Simulation summary

We ran HSE06 on r2SCAN geometries on an O atom (bonded to 3 Ga; 2.61 Å from the defect) at interstitial H (charge -1; as H on metal; nearest metals Ga at 1.5 Å, Ga at 2.7 Å, Ga at 2.8 Å, Ga at 2.9 Å and Ga at 3.1 Å) in amorphous In-Ga oxide (In:Ga = 1:5) (remark: such values missed their lab check; a learned potential made the glass; usually not the lowest form at this charge) and found that its C_Q(¹⁷O) is 6.12 MHz. We ran r2SCAN ΔSCF on r2SCAN+rVV10 geometries on an N atom (bonded to H, C and Si, and to Hf of the surface; donating an H bond to O; one of 2 alike) of intact adsorbed SiH2(NHtBu)2 on clean monoclinic HfO2(-111) slab (adsorption density 0.76 nm⁻²) (remark: its lab check passed, but had no case like this; at best metastable, as a reacted form is lower) and found that its binding energy E_b of the nitrogen 1s level with respect to the vacuum level of the surface without adsorbates (calibrated to one measured line) is 403.39 eV. We ran r2SCAN on defect complex V_O + 2 F near the heterointerface of an amorphous HfO2 film on amorphous SiO2 (2.7 Å into the a-HfO2 from interface 1) (remark: one site in one model; includes a wider rearrangement of the stack; not checked against measurements) and found that its binding energy relative to 2 separated F interstitials 4.7 Å deep in amorphous HfO2 (positive for binding), with the Fermi level at the a-HfO2 CBM is -0.03 eV. We ran r2SCAN on F on O's site next to Mg on Si's site in α-quartz SiO2 (space group P3221) (net spin 0 μB at charge +1 and 1 μB at charge 0) (remark: it has rearranged away from the named sites; the spin is unsure; one charge would lose its carrier to a band; this method missed its lab check) and found that its (0/1+) donor level above the valence band is -0.07 eV and its (0/1+) donor level below the conduction band is 6.68 eV. We ran r2SCAN on an O atom (bonded to 3 Ga; 2.64 Å from the defect) at an O vacancy (charge +2; the missing O was bonded to 3 Ga; nearest metals Ga at 1.8 Å, Ga at 1.9 Å, Ga at 2.6 Å, Ga at 3.2 Å and Ga at 3.3 Å) in a-GaZnO (Ga:Zn = 5:1) (remark: not checked against measurements; a learned potential made the glass; includes a lasting rearrangement of the glass; without the cell's charged background, about 0.2 eV higher per unit of positive charge; with the core hole its sign may differ) and found that its initial-state oxygen 1s core-electron binding energy minus its mean value in the film without defects is 0.20 eV and its change in the atom's initial-state O 1s binding energy on introducing the defect is 0.23 eV. When an O atom (of a hydroxyl; neighbours Ga at 1.86 Å (which has 5 O), In at 2.24 Å (6 O); H at 0.996 Å; 1.0 Å from the defect) at interstitial H (charge +1; as a hydroxyl; nearest metals Ga at 2.4 Å, In at 2.6 Å, In at 2.8 Å, In at 2.9 Å and Zn at 3.2 Å) in amorphous oxide with a metal composition of In:Ga:Zn = 10:1:1 (spectrum broadened by 1 eV, photon energies calibrated using the experimental ZnO peak) is calculated with r2SCAN with half a core hole (remark: not checked against measurements; a learned potential made the glass; includes a lasting rearrangement of the glass), the O K-edge absorption intensity at the top of peak 1 of 2 (as a cross section) is 0.84 Mb and the oxygen K-edge photoabsorption cross section at peak 2 of 2 is 1.48 Mb. When an O atom (bonded to 4 In at 2.07 to 2.30 Å) in a-InZnO (In:Zn = 2:1) (undefected host, quenched structure no. 3) is calculated with LAK on r2SCAN geometries (remark: such values missed their lab check; a learned potential made the glass), the C_Q(¹⁷O) is -2.50 MHz. When Si(OEt)4 adsorbed on fluorinated rutile SnO2(110), with 4.7 terminal F and 4.7 bridging F per nm² (molecular adsorption, coverage 0.78 nm⁻²) is calculated with HSE06-D3//r2SCAN+rVV10 (remark: not checked against measurements; the gap nearly closes, so it's sensitive to the cell and method; depends on the slab's thickness), the E_ad (negative values indicate attraction to the surface) is -0.86 eV. When an ordered monolayer of the alkene C6H12 (C-H* + R-CH=CH2 → C-CH2CH2R*, R = butyl) on diamond(111) with each outermost C atom bearing one H (packing density 5.21 molecules/nm², 2 per supercell) is calculated with BEEF-vdW on rev-vdW-DF2 geometries (remark: not checked against measurements), the average reaction energy per adsorbate (uncoated surface and gas as reference, negative = favourable) is -0.18 eV. We ran r2SCAN on the C_Si-F_C associate in 4H-SiC (polytype 4H, defect charge -3, Si position with 4-fold C coordination at 1.89-1.90 Å) (remark: such values missed their lab check) and found that its initial-state Si 2p BE shift vs. pristine bulk (one atom, 3.2 Å from defect center) is -1.56 eV, its initial-state C 1s BE shift vs. the perfect crystal (avg. of 2 atoms, 3.2 Å from defect center) is -0.93 eV, its initial-state C 1s BE shift vs. pristine bulk (one atom, 3.3 Å from defect center) is -0.92 eV, its initial-state Si 2p BE shift vs. pristine bulk (one atom, 3.5 Å from defect center) is -1.57 eV, its initial-state Si 2p ΔBE referenced to the defect-free host (1 atom, distance to defect center 3.6 Å, algebraic minimum over 2 nonequivalent sites at that distance) is -1.64 eV and its initial-state Si 2p core-level binding energy shift relative to the pristine crystal for an atom 3.6 Å from the defect center (higher value of 2 inequivalent site types at that distance) is -1.57 eV. When an O_3≡Si• defect near the SiO2/Si(111) interface (model 2) (1.2 Å into the amorphous SiO2 from interface 1, total charge 0, reaction: Si• + H2 → Si-H + H) is calculated with r2SCAN + transition-state theory with a kT/h prefactor (remark: one path at one site in one model; the same calculation in HSE06 missed its lab check), the order of magnitude, log10(k/s⁻¹), of the forward rate with zero-point vibrational energy correction at 125 °C is 9.2 and the order of magnitude, log10(k/s⁻¹), of the forward rate with zero-point vibrational energy correction at 400 °C is 10.9. When the band of the N-H stretch of NH bonded to two Si (one mode per cell) at the reacting site after the step N-H* + HfI4 → N-HfI3* + HI on β-Si3N4(0001) covered with NH2 (6.0 nm⁻²) and NH (6.0 nm⁻²) (1.5 nm² per periodic cell) is calculated with PBEsol (remark: not checked against measurements; the product may have lower forms), the absolute IR intensity A per cell (E-field perpendicular to the surface) is 2.6 km/mol.